{"compound": "MgIn2Se2S2", "space_group": "C2", "method": "MS2", "mean electron effective mass [electron masses]": 0.20}
{"compound": "cubic GeTe", "space_group": "Fm-3m", "system": "at 4 GPa", "method": "HSE06", "remark": "doubtful", "calculated smallest direct gap [eV]": 0.256}
{"compound": "Cs2AlInC4O12", "space_group": "P-1, triclinic", "method": "r²SCAN", "formation energy [eV per atom]": -1.93}
{"compound": "FeCN2", "space_group": "Cmcm, orthorhombic", "method": "HSEsol", "net magnetic moment [μB per atom]": 0.00}
{"compound": "U2RuGa8", "space_group": "P4/mmm, tetragonal", "system": "[001] axis strained uniaxially by +2.4%", "method": "mBEEF", "remark": "not the ground state; doubtful", "net magnetic moment [μB per atom]": 0.42}
{"compound": "Ni5In", "space_group": "Cmmm, orthorhombic", "system": "alternating spin-up and spin-down (100) planes", "method": "WC", "remark": "doubtful: it includes the strain energy of another functional's geometry", "energy relative to the ferromagnetic start [meV per Ni atom]": 4.48}
{"compound": "HgS", "space_group": "R3m, rhombohedral", "measured": "HgS (cinnabar, P3121): longitudinal speed of sound = 2.4 km/s, transverse speed of sound = 1.27 km/s; HgS (phase not stated): Debye temperature = 152 K (calorimetric, extrapolated to 0 K)", "method": "Stillinger-Weber (force field)", "elastic constant C44 [GPa]": 21.88, "Poisson's ratio (Hill average)": 0.342, "longitudinal speed of sound in a polycrystal [km/s]": 3.623, "transverse speed of sound in a polycrystal [km/s]": 1.775, "elastic Debye temperature [K]": 202.7}
{"compound": "RbTaP2O8", "space_group": "C2/m, monoclinic", "system": "[001] axis strained uniaxially by +0.5%", "method": "r²SCAN", "remark": "doubtful", "hole mass (harmonic mean over directions) [m_e]": 3.596}
{"compound": "ZrSeTe", "space_group": "P3m1, trigonal", "method": "r2SCAN+rVV10", "lattice constant a [Å]": 3.879, "lattice constant c [Å]": 19.55, "density [g/cm³]": 5.822, "mean distance to the nearest neighbour [Å]": 2.788, "shortest distance from Te to its first shell of neighbours [Å]": 2.889, "longest distance from Te to its first shell of neighbours [Å]": 2.914}
{"compound": "scheelite-type CaSeO4", "method": "r²SCAN", "calculated band gap [eV]": 4.31}
{"compound": "Mn3NbHg8", "space_group": "P3m1, trigonal", "system": "under 10 GPa pressure", "method": "PBEsol", "net magnetic moment [μB per atom]": 0.79}
{"compound": "Fe4Rh5Zn", "space_group": "P4/mmm", "method": "r²SCAN", "density of states within about 0.2 eV of the Fermi level [states/eV per atom]": 0.485, "spin polarisation near the Fermi level [%]": -68.26, "largest spin moment on one atom [μB]": 3.402}
{"compound": "TaRuCoPt", "space_group": "Pmmm, orthorhombic", "method": "SevenNet-0 (machine-learned potential)", "lowest optical phonon at the zone centre (negative if imaginary) [cm⁻¹]": 73.86}
{"compound": "ε-Ti2N", "space_group": "P42/mnm", "system": "-1.2% biaxial strain in the (100) plane", "method": "PBEsol", "density of states within about 0.2 eV of the Fermi level [states/eV per atom]": 0.469, "energy relative to the unstrained cell [meV/atom]": 3.815, "mean in-plane stress, positive in tension [GPa]": -4.103}
{"compound": "YNi4GaAl2", "space_group": "R-3m, rhombohedral", "method": "MACE-MPA-0 (machine-learned potential)", "elastic constant C44 [GPa]": 44.17, "Poisson's ratio (Hill average)": 0.322, "longitudinal speed of sound in a polycrystal [km/s]": 5.128, "transverse speed of sound in a polycrystal [km/s]": 2.627, "elastic Debye temperature [K]": 357.7}
{"compound": "MgHg2Be2Te5", "space_group": "R3m, rhombohedral", "system": "under 2 GPa pressure", "method": "PET-MAD-S 1.6 (machine-learned potential)", "volume [Å³ per atom]": 28.6}